Simulation summary

At the RPBE on r2SCAN geometries level, vacancy-mediated migration of Re in trigonal Al₃Ni₂ in P3̄m1 (on Al's site, paired with a vacancy of Al, rich limits set by the pure elements or spontaneous vacancies, ignoring other compounds) (remark: the same calculation in r2SCAN missed its lab check; diffusion in real samples may be far faster) shows an activation energy for diffusion including vacancy formation in the nickel-rich limit of 2.82 eV and an activation energy for diffusion including vacancy formation in the aluminum-rich limit of 3.81 eV.